First-principles data

r²SCAN+rVV10 gives an S atom (bonded to H and C, and to Zr of the surface; donating an H bond to O) of intact adsorbed BuSH on hydroxylated monoclinic ZrO2(-111) surface (4.5 bridging OH/nm²) (adsorbate coverage of 0.75 per nm²) (remark: at best metastable, as a reacted form is lower; a bond of the surface opens) a d(S–H) of 1.40 Å, a d(S–C) of 1.83 Å, an interatomic distance of the S-Zr bond (adsorbate to substrate) of 2.83 Å, a H···O distance as donor D in D–H···O of 1.67 Å and a vertical position with respect to the top non-H surface atom prior to adsorption of 1.5 Å.